tetragonal Sn<sub>4</sub>Pd<sub>3</sub>IrLa<sub>2</sub> (P-4m2, tetragonal) | r²SCAN | wavelength of the reflectance dip 440 nm | dip reflectivity R<sub>dip</sub> 36 %